{"formula": "amorphous WO3 with 4.1 OH per nm² (a model of tungsten's native oxide)", "case": "reaction SiMe2(NMe2)2 → SiMe2(NMe2)* + NMe2* (SiMe2(NMe2)2 = bis(dimethylamino)dimethylsilane), 1.46 nm² cell, gas at 10 Pa", "xc": "transition-state theory on ωB97M-V//r²SCAN+rVV10", "remark": "r2SCAN+rVV10 missed its lab check on sticking probabilities; one patch of a glass that a learned potential made; the product can fall back, so it assumes a further step that takes 1 s; with estimated vibrations", "base-10 logarithm of the per-site net rate in s⁻¹ at 150 °C, assuming no competing reactions": 0.0, "base-10 logarithm of the per-site net rate in s⁻¹ at 250 °C, assuming no competing reactions": -3.2, "base-10 logarithm of the per-site net rate in s⁻¹ at 350 °C, assuming no competing reactions": -5.3, "base-10 logarithm of the per-site net rate in s⁻¹ at 450 °C, assuming no competing reactions": -6.9}
{"formula": "amorphous Si3N4 with 4.3 NH2 and 4.3 NH per nm²", "case": "reaction N-H* + MoO2Cl2 → N-MoO2Cl* + HCl at a full inhibitor layer of benzenethiol (bound by PhSH + NH2* → C6H5S* + NH3; 3.4 per nm²), 1.16 nm² cell, gas at 10 Pa", "xc": "transition-state theory on ωB97M-V//r²SCAN+rVV10", "remark": "not checked against measurements; its edge-sharing tetrahedra may be unusually reactive; one patch of a glass that a learned potential made; the slab has a lower form; with estimated vibrations", "base-10 logarithm of the per-site net rate in s⁻¹ at 250 °C, assuming no competing reactions": -8.8, "base-10 logarithm of the per-site net rate in s⁻¹ at 400 °C, assuming no competing reactions": -6.9, "base-10 logarithm of the per-site net rate in s⁻¹ at 550 °C, assuming no competing reactions": -5.7}
{"formula": "amorphous Al₂O₃ film surface with an areal OH density of 7.2/nm²", "case": "reaction O-H* + HfCl4 → O-HfCl3* + HCl at a full inhibitor layer of ethanol (bound by EtOH + OH* → C2H5O* + H2O; 5.4 per nm²), less one molecule per cell,, 10 Pa gas pressure, 1.11 nm² cell", "xc": "transition-state theory on HSE06-D3(BJ)//r²SCAN+rVV10", "remark": "not checked against measurements; one patch of a glass that a learned potential made; the slab has a lower form; with estimated vibrations", "base-10 logarithm of the per-site net rate in s⁻¹ at 150 °C, assuming no competing reactions": 2.2, "base-10 logarithm of the per-site net rate in s⁻¹ at 250 °C, assuming no competing reactions": 3.9, "base-10 logarithm of the per-site net rate in s⁻¹ at 350 °C, assuming no competing reactions": 4.0}
{"formula": "amorphous SiO₂ film surface with an areal OH density of 4.1/nm²", "case": "reaction [C11H19O2]* + Ru(EtCp)2 → EtCp* + [C11H19O2]Ru(EtCp)* (Ru(EtCp)2 = bis(ethylcyclopentadienyl)ruthenium) at a full inhibitor layer of 2,2,6,6-tetramethyl-3,5-heptanedione (enol) (bound by Hthd + OH* → C11H19O2* + H2O; 1.4 per nm²), less one molecule per cell,, 10 Pa gas pressure, 1.45 nm² cell", "xc": "transition-state theory on HSE06-D3(BJ)//r²SCAN+rVV10", "remark": "not checked against measurements; from a constrained structure, not a true saddle; one patch of a glass that a learned potential made; the final products' energy is unknown; the slab has a lower form; with estimated vibrations", "base-10 logarithm of the per-site net rate in s⁻¹ at 150 °C, assuming no competing reactions": -71.3, "base-10 logarithm of the per-site net rate in s⁻¹ at 250 °C, assuming no competing reactions": -57.9, "base-10 logarithm of the per-site net rate in s⁻¹ at 350 °C, assuming no competing reactions": -48.8}
{"formula": "bare Ru(0001)", "case": "reaction [C5H7O2]* + Ru(chd)(CO)3 → [C5H7O2]Ru(chd)(CO)2* + CO (Ru(chd)(CO)3 = tricarbonyl(1,3-cyclohexadiene)ruthenium) at a full inhibitor layer of acetylacetone (enol) (bound by Hacac → C5H7O2* + ½ H2; 2.5 per nm²), 1.57 nm² cell, gas at 10 Pa", "xc": "transition-state theory on r²SCAN+rVV10", "remark": "not checked against measurements; an unconfirmed saddle; with estimated vibrations", "base-10 logarithm of the per-site net rate in s⁻¹ at 150 °C, assuming no competing reactions": -17.1, "base-10 logarithm of the per-site net rate in s⁻¹ at 250 °C, assuming no competing reactions": -14.6, "base-10 logarithm of the per-site net rate in s⁻¹ at 350 °C, assuming no competing reactions": -12.9}
{"formula": "bare (100) face of TiN", "case": "reaction [C6H6N]* + Mo(NMe2)4 → NMe2* + [C6H6N]Mo(NMe2)3 (Mo(NMe2)4 = tetrakis(dimethylamido)molybdenum) at a full inhibitor layer of aniline (bound by aniline → C6H6N* + ½ H2; 4.5 per nm²), 10 Pa gas pressure, 1.78 nm² cell", "xc": "transition-state theory on r²SCAN+rVV10", "remark": "not checked against measurements; from a constrained structure, not a true saddle; its electronic state is in doubt; the final products' energy is unknown; with estimated vibrations", "base-10 logarithm of the per-site net rate in s⁻¹ at 150 °C, assuming no competing reactions": -48.5, "base-10 logarithm of the per-site net rate in s⁻¹ at 250 °C, assuming no competing reactions": -40.5, "base-10 logarithm of the per-site net rate in s⁻¹ at 350 °C, assuming no competing reactions": -35.1}
{"formula": "clean W(110)", "case": "reaction MoCl5 → MoCl4* + Cl* at a full inhibitor layer of methanethiol (bound by MeSH → CH3S* + ½ H2; 8.1 per nm²), less one molecule per cell,, 10 Pa gas pressure, 1.48 nm² cell", "xc": "transition-state theory on optB88-vdW//r²SCAN+rVV10", "remark": "not checked against measurements; a product has no bond to the surface, and might desorb; each molecule is taken to wait as the bound ion; the adsorbed precursor is ionized, so this holds only at about one per cell; the product can fall back, so it assumes a further step that takes 1 s; the reference layer relaxed to a lower form; with estimated vibrations", "base-10 logarithm of the per-site net rate in s⁻¹ at 250 °C, assuming no competing reactions": -8.4, "base-10 logarithm of the per-site net rate in s⁻¹ at 400 °C, assuming no competing reactions": -6.7, "base-10 logarithm of the per-site net rate in s⁻¹ at 550 °C, assuming no competing reactions": -6.1}
{"formula": "clean Cu(111)", "case": "reaction HfCp(NMe2)3 → C11H22HfN3* + H* (by C-H scission; HfCp(NMe2)3 = (cyclopentadienyl)tris(dimethylamido)hafnium) at a full inhibitor layer of 1-hexyne (bound by BuCCH → C6H9* + ½ H2; 6.1 per nm²), 10 Pa gas pressure, 1.48 nm² cell", "xc": "transition-state theory on optB88-vdW//r²SCAN+rVV10", "remark": "not checked against measurements; a surface atom is drawn up, over an unknown barrier; from a constrained structure, not a true saddle; the final products' energy is unknown; with estimated vibrations", "base-10 logarithm of the per-site net rate in s⁻¹ at 150 °C, assuming no competing reactions": -50.0, "base-10 logarithm of the per-site net rate in s⁻¹ at 250 °C, assuming no competing reactions": -40.9, "base-10 logarithm of the per-site net rate in s⁻¹ at 350 °C, assuming no competing reactions": -34.7}
{"formula": "Si(100)-(2×1) with two H per dimer, one on each dimer atom", "case": "reaction Ru(C6H6)(chd) → Ru(C6H6)* + chd (Ru(C6H6)(chd) = (benzene)(1,3-cyclohexadiene)ruthenium), 10 Pa gas pressure, 1.18 nm² cell", "xc": "transition-state theory on r²SCAN+rVV10", "remark": "this method missed its lab check on sticking probabilities; a lower path may exist; from a constrained structure, not a true saddle; the adsorbed product is no minimum; the products lie above the transition state; with estimated vibrations", "base-10 logarithm of the per-site net rate in s⁻¹ at 150 °C, assuming no competing reactions": -13.3, "base-10 logarithm of the per-site net rate in s⁻¹ at 250 °C, assuming no competing reactions": -10.9, "base-10 logarithm of the per-site net rate in s⁻¹ at 350 °C, assuming no competing reactions": -9.3, "base-10 logarithm of the per-site net rate in s⁻¹ at 450 °C, assuming no competing reactions": -8.0}
{"formula": "amorphous Ta2O5 with 4.7 OH per nm²", "case": "reaction O-[C5H13O2Si]* + MoO2Cl2 → O-MoO2Cl* + [C5H13O2Si]Cl at a full inhibitor layer of trimethoxy(propyl)silane (bound by Si(nPr)(OMe)3 + H* → SiC5H13O2* + CH4O; 1.6 per nm²), less one molecule per cell,, 1.27 nm² cell, gas at 10 Pa", "xc": "transition-state theory on r²SCAN+rVV10", "remark": "not checked against measurements; an unconfirmed saddle; one patch of a glass that a learned potential made; the separated products may be too high; the slab has a lower form; with estimated vibrations", "base-10 logarithm of the per-site net rate in s⁻¹ at 250 °C, assuming no competing reactions": -8.3, "base-10 logarithm of the per-site net rate in s⁻¹ at 400 °C, assuming no competing reactions": -6.6, "base-10 logarithm of the per-site net rate in s⁻¹ at 550 °C, assuming no competing reactions": -5.5}
{"formula": "Cu₂O(100) model of the Cu native oxide, with 5.6 bridging OH sites per nm²", "case": "reaction [C6H6N]* + HfCl4 → Cl* + [C6H6N]HfCl3 at a full inhibitor layer of aniline (bound by aniline + OH* → C6H6N* + H2O; 4.2 per nm²), less one molecule per cell,, 10 Pa gas pressure, 1.43 nm² cell", "xc": "transition-state theory on r²SCAN+rVV10", "remark": "not checked against measurements; a surface atom is drawn up, over an unknown barrier; from a constrained structure, not a true saddle; the products lie above the transition state; with estimated vibrations", "base-10 logarithm of the per-site net rate in s⁻¹ at 150 °C, assuming no competing reactions": -2.5, "base-10 logarithm of the per-site net rate in s⁻¹ at 250 °C, assuming no competing reactions": 1.3, "base-10 logarithm of the per-site net rate in s⁻¹ at 350 °C, assuming no competing reactions": 2.2}
{"formula": "amorphous HfO₂ film surface with an areal OH density of 6.7/nm²", "case": "reaction PhPO3H2 → C6H6O3P* + H* (by O-H scission; PhPO3H2 = phenylphosphonic acid), 10 Pa gas pressure, 1.19 nm² cell", "xc": "transition-state theory on r²SCAN+rVV10", "remark": "this method missed its lab check on sticking probabilities; no saddle was found; one patch of a glass that a learned potential made; the product can fall back, so it assumes a further step that takes 1 s", "base-10 logarithm of the per-site net rate in s⁻¹ at 150 °C, assuming no competing reactions": 4.3, "base-10 logarithm of the per-site net rate in s⁻¹ at 250 °C, assuming no competing reactions": 4.3, "base-10 logarithm of the per-site net rate in s⁻¹ at 350 °C, assuming no competing reactions": 3.5, "base-10 logarithm of the per-site net rate in s⁻¹ at 450 °C, assuming no competing reactions": 0.8}